First-principles data

Compound; Space group; System; Functional; Remark; Mean electron effective mass [m_e]
rhombohedral In2Sc2YN5; R3m; +0.75% strain applied along the [11-20] axis; DFT (PBEsol); doubtful; 0.55